wurtzite AlN (space group P63mc), Ga on Al's site next to a vacancy of N, charge 0, spin 1/2, about C1 symmetry, nucleus: Ga with 3 N at 1.97 to 2.00 Å, part of the defect and with the most spin
functional: DD-PBE0 on HSE06 geometries
Voronoi spin population of the atom: 0.263 electrons

bare Pd(111) surface, N atom (in F2N; bonded to 2 F, and to Pd of the surface) of reacted NF3 (split into F2N (on Pd) and F (on Pd)), θ = 0.95 nm⁻²
functional: r²SCAN+rVV10
remark: other products may be lower
N-F bond distance: 1.41 Å
bond length between adsorbate N and surface Pd: 1.96 Å
height along the surface normal, measured from the adsorbate-free slab's topmost heavy atom: 2.1 Å

single Zr atom on freestanding graphene with a divacancy reconstructed into three pentagons and three heptagons
functional: r²SCAN+rVV10
remark: this method missed its lab check; a lower state that displaces an atom of the sheet isn't counted
E_bind at the most favourable binding site, free-atom reference, positive when bound: 4.22 eV
formation energy at the most stable site, referenced to bulk Zr: 1.73 eV
lowest-energy-site energy with respect to an adatom on the pristine monolayer: -2.36 eV

α-quartz GeO2 (space group P3121), Zn migration by the interstitial mechanism, path: the lowest for long-range travel along one line, charge +2
functional: HSE06
remark: not checked against measurements
diffusion energy barrier: 0.21 eV

HfZrO4 (space group Pc), F on O's site next to Y on Zr's site, polar orthorhombic phase, Hf and Zr in alternate (001) planes, charge -2, on the O site with 2 Zr at 2.04 to 2.16 Å and 1 Hf at 2.13 Å, atom: Zr with 6 O at 2.10 to 2.42 Å and 1 F at 2.32 Å, 2.3 Å from the defect
functional: PBEsol ΔSCF on r²SCAN geometries
remark: such values missed their lab check, which had only other elements; less sure, as charge may have moved towards the hole
Zr 3d core-level binding energy shift from the defect-free crystal: -1.77 eV

CH₂CHCH adsorbed on silicon-terminated NiSi₂(111) after deposition of 15.6 at./nm² of silicon, slab area 1.15 × 10⁻¹⁴ cm² per cell
functional: rev-vdW-DF2
remark: the surface itself rearranges; the layer rearranges into a lower form than its reference
shortest interfacial C–Si bond, adsorbate C to surface Si: 1.89 Å
r_max(C–H), adsorbate-internal bonds: 1.10 Å
longest C-C bond length in the adsorbate: 1.51 Å

amorphous indium-zinc oxide (1:5 In:Zn), O atom (bonded to 1 In and 3 Zn; 3.01 Å from the defect) at an O vacancy (charge 0; the missing O was bonded to 2 In and 2 Zn; nearest metals In at 1.5 Å, Zn at 2.0 Å, In at 2.5 Å, Zn at 2.5 Å and Zn at 3.3 Å)
functional: HSE06 on r²SCAN geometries
remark: such values missed their lab check; a learned potential made the glass; includes a lasting rearrangement of the glass
oxygen-17 quadrupolar coupling C_Q: -2.38 MHz

hydroxylated (101) surface of α-cristobalite SiO₂, 4.9 OH nm⁻², all single silanols, reaction O-Ni(iPr-amd)* + H2 → O-NiH* + HiPr-amd (co-reactant's ligand exchange; following O-H* + Ni(iPr-amd)2 → O-Ni(iPr-amd)* + HiPr-amd; the grafted Ni is bonded to one O and one OH of the surface; iPr-amd = N,N'-diisopropylacetamidinato), slab model with a 1.63 nm² lateral cell
functional: HSE06-D3(BJ)//r²SCAN+rVV10
remark: r2SCAN+rVV10 missed its lab check on barriers; a spin crossing wasn't calculated; the reference surface isn't in its lowest form; the reference surface relaxed to a lower form; the saddle may be that of another motion
transition state energy with respect to the isolated reactants: 0.62 eV
barrier for the back reaction of the adsorbed products: 1.08 eV
overall kinetic barrier for reaction and desorption (largest cumulative climb between any state and a later one): 1.60 eV

H/Si(110) at 1 ML on top Si sites, with an excess of 6.4 H per nm², recoil ejection of SiH3 from the surface, SiH₃ group with 1 Si–Si back-bond and its Si at 1.36 Å below the outermost atom, launched as a whole with 5.11 eV along the outward normal, 1.25 nm² surface cell, T = 0 K, single trajectory
functional: r²SCAN molecular dynamics
upward displacement of the SiH₃ after 9.19 fs: 0.51 Å
upward displacement of the SiH₃ after 19.71 fs: 1.04 Å
upward displacement of the SiH₃ after 31.65 fs: 1.56 Å
upward displacement of the SiH₃ after 44.49 fs: 2.02 Å
upward displacement of the SiH₃ after 62.03 fs: 2.53 Å
upward displacement of the SiH₃ after 84.03 fs: 3.04 Å

hydroxylated α-Al2O3(0001), with 15.3 bridging OH per nm², Co atom (in C2CoO2; bonded to 2 C, and to 2 O of the surface) of the adsorbed product of the step O-H* + CoCp(CO)2 → O-Co(CO)2* + CpH, coverage 0.73 per nm²
functional: r²SCAN ΔSCF on r²SCAN+rVV10 geometries
remark: not checked against measurements; the product may have lower forms; less sure for a transition metal in a compound
initial-state part of the Co 2p3/2 shift (relative to Co bonded to 7 C in gaseous CoCp(CO)2): -0.81 eV

an extra Ir atom in amorphous Y2Si2O7, charge +2, Fermi level at mid-gap, mean over cells' lowest sites
functional: r²SCAN+rVV10 on r²SCAN geometries
remark: not checked against measurements; a learned potential made the glass; the glass settled further in some cells
insertion energy relative to bulk Ir: 3.89 eV
solution energy relative to an isolated Ir atom: -3.69 eV

3C-SiC (space group F-43m), Sn on C's site, charge +3, 3 unpaired electrons
functional: PBEsol (partly with r²SCAN force constants) + T-matrix
remark: not checked against measurements; the defect's scattering is probably a little low; a charged defect's resonance can depend on the cell's size; leaves out scattering by the defect's spin or reorientation; from a small supercell, whose images affect the defect strongly
lowest resonance frequency in phonon scattering from the phase shifts, including broad resonances: 3.0 THz